Computed values

Q: What does scalar-relativistic r2SCAN give for a two-atom system of uncharged Cu and Mo in free space (lowest-lying state found, unrestricted orbitals)?
A: The spin-squared expectation value ⟨S²⟩ at 0.7 Å is 3.77, the spin-squared expectation value ⟨S²⟩ at 0.8 Å is 3.77, the spin-squared expectation value ⟨S²⟩ at 0.9 Å is 3.77, the spin-squared expectation value ⟨S²⟩ at 1 Å is 3.77, the spin-squared expectation value ⟨S²⟩ at 1.1 Å is 3.77 and the spin-squared expectation value ⟨S²⟩ at 1.2 Å is 3.77.

Task: estimate the scalar-relativistic r2SCAN result for a two-atom system of uncharged Cd and Ba in free space (lowest-lying state found, unrestricted orbitals).
Answer: spin-squared expectation value ⟨S²⟩ at 0.8 Å 6.01, spin-squared expectation value ⟨S²⟩ at 0.9 Å 2.02, spin-squared expectation value ⟨S²⟩ at 1 Å 2.02, spin-squared expectation value ⟨S²⟩ at 1.1 Å 2.03, spin-squared expectation value ⟨S²⟩ at 1.2 Å 2.02 and spin-squared expectation value ⟨S²⟩ at 1.3 Å 2.02

Task: estimate the scalar-relativistic r2SCAN result for a two-atom system of uncharged C and Fe in free space (lowest-lying state found, unrestricted orbitals).
Answer: spin-squared expectation value ⟨S²⟩ at 1.4 Å 2.08

Task: estimate the scalar-relativistic r2SCAN result for a two-atom system of uncharged Kr and I in free space (lowest-lying state found, unrestricted orbitals).
Answer: spin-squared expectation value ⟨S²⟩ at 0.3 Å 3.77, spin-squared expectation value ⟨S²⟩ at 0.35 Å 0.76, spin-squared expectation value ⟨S²⟩ at 0.4 Å 0.75, spin-squared expectation value ⟨S²⟩ at 0.45 Å 3.75, spin-squared expectation value ⟨S²⟩ at 0.5 Å 15.75 and spin-squared expectation value ⟨S²⟩ at 0.6 Å 3.84

Task: estimate the scalar-relativistic r2SCAN result for a two-atom system of uncharged Ge and Bi in free space (lowest-lying state found, unrestricted orbitals).
Answer: spin-squared expectation value ⟨S²⟩ at 0.8 Å 0.76, spin-squared expectation value ⟨S²⟩ at 0.9 Å 0.75, spin-squared expectation value ⟨S²⟩ at 1 Å 0.75, spin-squared expectation value ⟨S²⟩ at 1.1 Å 0.75, spin-squared expectation value ⟨S²⟩ at 1.2 Å 0.75 and spin-squared expectation value ⟨S²⟩ at 1.3 Å 0.75

Task: estimate the scalar-relativistic r2SCAN result for a two-atom system of uncharged W and Re in free space (lowest-lying state found, unrestricted orbitals).
Answer: spin-squared expectation value ⟨S²⟩ at 1.6 Å 0.76, spin-squared expectation value ⟨S²⟩ at 1.8 Å 0.76 and spin-squared expectation value ⟨S²⟩ at 2 Å 1.95

Q: What does scalar-relativistic r2SCAN give for an isolated pair of neutral Be and Ga atoms (lowest electronic state found, spin-unrestricted)?
A: The spin-squared expectation value ⟨S²⟩ at 0.8 Å is 3.75, the spin-squared expectation value ⟨S²⟩ at 0.9 Å is 3.75, the spin-squared expectation value ⟨S²⟩ at 1 Å is 3.75, the spin-squared expectation value ⟨S²⟩ at 1.1 Å is 3.75, the spin-squared expectation value ⟨S²⟩ at 1.2 Å is 3.75 and the spin-squared expectation value ⟨S²⟩ at 1.3 Å is 3.75.

Q: What does scalar-relativistic r2SCAN give for a two-atom system of uncharged Ge and Cd in free space (lowest-lying state found, unrestricted orbitals)?
A: The spin-squared expectation value ⟨S²⟩ at 2.4 Å is 2.01.

Q: What does scalar-relativistic r2SCAN give for an isolated pair of neutral Br and Y atoms (lowest electronic state found, spin-unrestricted)?
A: The spin-squared expectation value ⟨S²⟩ at 0.7 Å is 0.00, the spin-squared expectation value ⟨S²⟩ at 0.8 Å is 0.00, the spin-squared expectation value ⟨S²⟩ at 0.9 Å is 0.00, the spin-squared expectation value ⟨S²⟩ at 1 Å is 2.00, the spin-squared expectation value ⟨S²⟩ at 1.1 Å is 2.00 and the spin-squared expectation value ⟨S²⟩ at 1.2 Å is 6.01.

Task: estimate the scalar-relativistic r2SCAN result for a two-atom system of uncharged I and Bi in free space (lowest-lying state found, unrestricted orbitals).
Answer: spin-squared expectation value ⟨S²⟩ at 0.4 Å 2.01, spin-squared expectation value ⟨S²⟩ at 0.45 Å 2.01, spin-squared expectation value ⟨S²⟩ at 0.5 Å 2.00, spin-squared expectation value ⟨S²⟩ at 0.6 Å 1.01, spin-squared expectation value ⟨S²⟩ at 0.7 Å 2.00 and spin-squared expectation value ⟨S²⟩ at 0.8 Å 6.03

Task: estimate the scalar-relativistic r2SCAN result for a two-atom system of uncharged Ar and La in free space (lowest-lying state found, unrestricted orbitals).
Answer: spin-squared expectation value ⟨S²⟩ at 0.6 Å 0.75, spin-squared expectation value ⟨S²⟩ at 0.7 Å 0.76, spin-squared expectation value ⟨S²⟩ at 0.8 Å 0.79, spin-squared expectation value ⟨S²⟩ at 0.9 Å 0.76, spin-squared expectation value ⟨S²⟩ at 1 Å 3.76 and spin-squared expectation value ⟨S²⟩ at 1.1 Å 8.76

Task: estimate the scalar-relativistic r2SCAN result for a two-atom system of uncharged V and Co in free space (lowest-lying state found, unrestricted orbitals).
Answer: spin-squared expectation value ⟨S²⟩ at 1.1 Å 2.01, spin-squared expectation value ⟨S²⟩ at 1.2 Å 2.01, spin-squared expectation value ⟨S²⟩ at 1.3 Å 2.03, spin-squared expectation value ⟨S²⟩ at 1.4 Å 2.06, spin-squared expectation value ⟨S²⟩ at 1.5 Å 2.12 and spin-squared expectation value ⟨S²⟩ at 1.6 Å 2.20

Task: estimate the scalar-relativistic r2SCAN result for a two-atom system of uncharged Be and Sb in free space (lowest-lying state found, unrestricted orbitals).
Answer: spin-squared expectation value ⟨S²⟩ at 0.4 Å 0.75, spin-squared expectation value ⟨S²⟩ at 0.45 Å 0.75, spin-squared expectation value ⟨S²⟩ at 0.5 Å 0.75, spin-squared expectation value ⟨S²⟩ at 0.6 Å 0.76, spin-squared expectation value ⟨S²⟩ at 0.7 Å 0.76 and spin-squared expectation value ⟨S²⟩ at 0.8 Å 0.76

Q: What does scalar-relativistic r2SCAN give for a two-atom system of uncharged O and V in free space (lowest-lying state found, unrestricted orbitals)?
A: The spin-squared expectation value ⟨S²⟩ at 0.4 Å is 0.75, the spin-squared expectation value ⟨S²⟩ at 0.45 Å is 0.75, the spin-squared expectation value ⟨S²⟩ at 0.5 Å is 0.75, the spin-squared expectation value ⟨S²⟩ at 0.6 Å is 3.75, the spin-squared expectation value ⟨S²⟩ at 0.7 Å is 3.75 and the spin-squared expectation value ⟨S²⟩ at 0.8 Å is 3.75.

Q: What does scalar-relativistic r2SCAN give for an isolated pair of neutral Cs and Bi atoms (lowest electronic state found, spin-unrestricted)?
A: The spin-squared expectation value ⟨S²⟩ at 0.9 Å is 6.01, the spin-squared expectation value ⟨S²⟩ at 1 Å is 0.00, the spin-squared expectation value ⟨S²⟩ at 1.1 Å is 0.00, the spin-squared expectation value ⟨S²⟩ at 1.2 Å is 0.00, the spin-squared expectation value ⟨S²⟩ at 1.3 Å is 0.00 and the spin-squared expectation value ⟨S²⟩ at 1.4 Å is 0.00.

Task: estimate the scalar-relativistic r2SCAN result for a two-atom system of uncharged Si and I in free space (lowest-lying state found, unrestricted orbitals).
Answer: spin-squared expectation value ⟨S²⟩ at 1.2 Å 0.77, spin-squared expectation value ⟨S²⟩ at 1.3 Å 0.76, spin-squared expectation value ⟨S²⟩ at 1.4 Å 0.76, spin-squared expectation value ⟨S²⟩ at 1.5 Å 0.76, spin-squared expectation value ⟨S²⟩ at 1.6 Å 0.76 and spin-squared expectation value ⟨S²⟩ at 1.8 Å 0.76

Task: estimate the scalar-relativistic r2SCAN result for a two-atom system of uncharged H and Cs in free space (lowest-lying state found, unrestricted orbitals).
Answer: spin-squared expectation value ⟨S²⟩ at 2 Å 0.00

Q: What does scalar-relativistic r2SCAN give for an isolated pair of neutral La atoms (lowest electronic state found, spin-unrestricted)?
A: The spin-squared expectation value ⟨S²⟩ at 0.8 Å is 2.03, the spin-squared expectation value ⟨S²⟩ at 0.9 Å is 2.01, the spin-squared expectation value ⟨S²⟩ at 1 Å is 2.01, the spin-squared expectation value ⟨S²⟩ at 1.1 Å is 2.01, the spin-squared expectation value ⟨S²⟩ at 1.2 Å is 0.00 and the spin-squared expectation value ⟨S²⟩ at 1.3 Å is 2.73.

Q: What does scalar-relativistic r2SCAN give for a two-atom system of uncharged Nb and Sb in free space (lowest-lying state found, unrestricted orbitals)?
A: The spin-squared expectation value ⟨S²⟩ at 2.4 Å is 2.48.

Q: What does scalar-relativistic r2SCAN give for a two-atom system of uncharged Te and Lu in free space (lowest-lying state found, unrestricted orbitals)?
A: The spin-squared expectation value ⟨S²⟩ at 1.5 Å is 0.91, the spin-squared expectation value ⟨S²⟩ at 1.6 Å is 0.75, the spin-squared expectation value ⟨S²⟩ at 1.8 Å is 0.76, the spin-squared expectation value ⟨S²⟩ at 2 Å is 0.75, the spin-squared expectation value ⟨S²⟩ at 2.2 Å is 0.75 and the spin-squared expectation value ⟨S²⟩ at 2.4 Å is 0.75.

Q: What does scalar-relativistic r2SCAN give for a two-atom system of uncharged S and Cl in free space (lowest-lying state found, unrestricted orbitals)?
A: The spin-squared expectation value ⟨S²⟩ at 1.6 Å is 0.76 and the spin-squared expectation value ⟨S²⟩ at 1.8 Å is 0.76.

Q: What does scalar-relativistic r2SCAN give for a two-atom system of uncharged Ru and W in free space (lowest-lying state found, unrestricted orbitals)?
A: The spin-squared expectation value ⟨S²⟩ at 0.8 Å is 2.58, the spin-squared expectation value ⟨S²⟩ at 0.9 Å is 2.29, the spin-squared expectation value ⟨S²⟩ at 1 Å is 2.20, the spin-squared expectation value ⟨S²⟩ at 1.1 Å is 2.21, the spin-squared expectation value ⟨S²⟩ at 1.2 Å is 2.01 and the spin-squared expectation value ⟨S²⟩ at 1.3 Å is 2.01.

Q: What does scalar-relativistic r2SCAN give for a two-atom system of uncharged Mg and Sn in free space (lowest-lying state found, unrestricted orbitals)?
A: The spin-squared expectation value ⟨S²⟩ at 1.1 Å is 2.01, the spin-squared expectation value ⟨S²⟩ at 1.2 Å is 2.01, the spin-squared expectation value ⟨S²⟩ at 1.3 Å is 2.01, the spin-squared expectation value ⟨S²⟩ at 1.4 Å is 2.04, the spin-squared expectation value ⟨S²⟩ at 1.5 Å is 2.05 and the spin-squared expectation value ⟨S²⟩ at 1.6 Å is 2.06.

Task: estimate the scalar-relativistic r2SCAN result for a two-atom system of uncharged Mg and Co in free space (lowest-lying state found, unrestricted orbitals).
Answer: spin-squared expectation value ⟨S²⟩ at 0.45 Å 0.76, spin-squared expectation value ⟨S²⟩ at 0.5 Å 0.76, spin-squared expectation value ⟨S²⟩ at 0.6 Å 0.76, spin-squared expectation value ⟨S²⟩ at 0.7 Å 0.76, spin-squared expectation value ⟨S²⟩ at 0.8 Å 0.75 and spin-squared expectation value ⟨S²⟩ at 0.9 Å 0.75